| Formula | Space group | measured | Method | Formation energy per atom [eV atom⁻¹] |
|---|---|---|---|---|
| Co3IrSi2P2 | P21 | - | DFT-r2SCAN | -0.55 |
| W2Re3O2N8H5 | Cm | - | r²SCAN+rVV10 | -0.65 |
| CaThTe$_2$ | P4/mmm | - | r²SCAN+rVV10 | -1.47 |
| Cs$_2$SnI$_6$ (cesium tin(IV) iodide) | Fm$\bar{3}$m | - | r²SCAN+rVV10 | -1.08 |
| Pd$_{11}$AgSn$_2$Te$_4$ | P4mm | - | DFT-r2SCAN | -0.29 |
| BaIrO$_3$ (barium iridate) | P6$_3$cm | - | DFT-r2SCAN | -1.83 |
| GdTa$_3$O$_9$ | P2$_1$/m | - | DFT-r2SCAN | -3.29 |
| Hg2ZnBeTe4 | I-42m | - | DFT-r2SCAN | -0.33 |
| Ca5Re6O24 | C2 | - | DFT-r2SCAN | -2.28 |
| NiMn7O16 | P2/m | - | DFT-r2SCAN | -1.85 |
| PtGeTe | Pca21 | - | r²SCAN+rVV10 | -0.50 |
| CuMgZnTe3 | P-1 | - | r²SCAN+rVV10 | -0.44 |
| ordered MgSn$_{0.6}$Si$_{0.4}$P$_2$ | I$\bar{4}$ | - | r²SCAN+rVV10 | -0.45 |
| HfTe$_5$ (hafnium pentatelluride) | Cmcm | - | r²SCAN+rVV10 | -0.50 |
| Cs$_2$Li$_6$Sb$_2$Te | R$\bar{3}$m | - | r²SCAN+rVV10 | -0.77 |
| NaOsO3 | P21/m | - | DFT-r2SCAN | -1.44 |
| K$_6$Ir$_2$O$_9$ | Pmmn | - | DFT-r2SCAN | -1.34 |
| Be$_3$TaN$_3$ | P$\bar{6}$m2 | - | r²SCANh | -1.24 |
| W$_3$CoGa$_2$C | Fd$\bar{3}$m | - | DFT-PBEsol | -0.13 |
| B9C2N9 | Pm | - | DFT-r2SCAN | -1.19 |
| Ca$_6$Mg$_2$As$_2$Te$_5$ | R$\bar{3}$m | - | r²SCAN+rVV10 | -1.66 |
| RbCuO$_2$ | Cmcm | - | DFT-r2SCAN | -1.14 |
| calcium ferrite-type CaAl2O4 | Pnma | CaAl2O4 (P21/c): formation enthalpy = -2321.3 kJ/mol (298 K) | HSEsol | -3.24 |
| Zr$_7$SnO$_{16}$ | P1 | - | DFT-r2SCAN | -3.49 |
| Sc$_3$TaC$_4$ | Pm$\bar{3}$m | - | DFT-r2SCAN | -0.54 |
| Na$_2$AlO$_2$ | R$\bar{3}$m | - | DFT-r2SCAN | -2.10 |
| Li$_2$Si$_4$O$_9$ (lithium tetrasilicate) | P2$_1$/c | - | DFT-r2SCAN | -2.88 |
| RuAs (ruthenium arsenide) | Pm$\bar{3}$m | - | DFT-r2SCAN | 0.07 |
| AgAl$_5$Se$_4$S$_4$ | F$\bar{4}$3m | - | DFT-HSE06 | -1.02 |
| Ca$_2$MgTiO$_5$ | Ima2 | - | SCAN | -3.27 |
| EuLu$_6$ZrMo$_{12}$O$_{48}$ | P1 | - | PBE0 | -2.55 |
| 6H-SiC | P63mc | formation enthalpy = -65.2 kJ/mol (6H, 298 K) | HSE06+D3 | -0.35 |